Simulation summary

| crystal | system | method | remark | avg. bond length (stretching bonds) [Å] |
|---|---|---|---|---|
| NH2-functionalized (101) face of α-cristobalite SiO2 (4.9 groups/nm²) | band of the N-H stretch of weakly hydrogen-bonded NH2 bonded to Hf and Si (one mode per cell) at the reacting site after the step N-H* + HfCl4 → N-HfCl3* + HCl, 1.6 nm² cell | HSE06-D3(BJ) | one of several forms of this termination; the product may have lower forms | 1.021 |